Simulation summary

Formula, Symmetry, Case, Functional, Calculated energy gap [eV]
HfPd8Al2, "Immm, no. 71", "(001) slab, t_film = 6.1 Å", DFT-PBEsol, 0.00
PtNi2Cu3, "Cm, no. 8", "(010) slab, t_film = 3.9 Å", DFT-PBEsol, 0.00
Ba2SrMg3O6, "C2, no. 5", -, DFT (LDA), 3.22
VHfTaC3, "I4mm, no. 107", "(100) slab, t_film = 9.4 Å", HISS+SOC, 0.00